CoCu3 (Cmmm, No. 65), uniaxially strained by +1% along [100]
functional: PBE
magnetic moment: 0.32 μB/atom